Calculated properties

La6Sb5P (C2/m) by r2SCAN+rVV10 → states at Fermi level with spin-orbit coupling 0.10 per eV per atom
orthorhombic La₃Ir₂Pt₂Si₄ (Immm, no. 71) by r2SCAN meta-GGA → resistivity times mean free path along worst axis 31.6 ×10⁻¹⁶ Ω m²
tetragonal BiGaO₃ (P4mm, no. 99) by HSE06 hybrid DFT → calculated least direct gap 3.81 eV, calculated band gap with spin-orbit coupling 2.64 eV, calculated least direct gap with spin-orbit coupling 3.43 eV
La3PSe2 (C2/m) by r2SCAN+rVV10 → wavelength (dip in reflectance) 660 nm, reflectance (dip in reflectance) 7 %
CuMn3Fe8O16 (R3m) by r2SCAN+U → field gradient Vzz (Cu) -6.52 ×10²¹ V/m², field gradient's asymmetry (Cu) 0.00, quadrupole coupling size (Cu) 34.7 MHz, highest NQR line (Cu) 17.3 MHz
tetragonal Hf₄NbIr₃ (I4/mmm, no. 139), 193Ir Mössbauer spectroscopy by r2SCAN meta-GGA → mean isomer shift against Ir metal 1.27 mm/s
trigonal Ba₃ZnTe₂O₉ (P3̄m1, no. 164) by r2SCAN meta-GGA → nearest neighbours (Te–O) 1.97 Å, nearest neighbours (Zn–O) 2.14 Å, nearest neighbours (Ba–O) 2.91 Å
RbH2PO3S (Cm) by r2SCAN shifted to the HSE06 gap → onset of direct absorption at 1 per μm 6.03 eV, calculated onset above band gap 0.11 eV, onset of direct absorption at 10 per μm 6.94 eV, direct absorption at 589 nm 0.00 per μm, efficiency of an ideal solar cell 0.5 μm thick by direct absorption 0.0 %
cubic Rb₂HgMnCl₆ (Fm3̄m, no. 225) by HSE06 hybrid DFT → sizes of the largest moments within atomic spheres (Mn) 4.44 μB
orthorhombic CsCaPuF₆ (Imma, no. 74) by r2SCAN+U → energy above hull 127 meV/atom, density 4.16 g/cm³
Hf2PdAl2 (P4/mbm) by r2SCAN meta-GGA → states at Fermi level with spin-orbit coupling 0.34 per eV per atom
Li3Sc2NpS6 (C2/m) by HSE06 hybrid DFT → calculated least direct gap 1.57 eV